DFT results

1. trigonal GaAlN2 (#156), biaxially strained by +1% in the (11-20) plane: DFT (PBEsol) εzz (z normal to the (11-20) plane) -0.609 %
2. trigonal Al3NP2 (#156), biaxially strained by -1.6% in the (11-20) plane: DFT (r2SCAN) εzz (z normal to the (11-20) plane) 1.220 %
3. rhombohedral B2AsSb (#160), biaxially strained by +4.5% in the (11-20) plane: DFT (PBEsol) εzz (z normal to the (11-20) plane) -1.196 %
4. trigonal Ge5Si (#156), biaxially strained by +2.25% in the (11-20) plane: DFT (PBEsol) εzz (z normal to the (11-20) plane) -0.934 %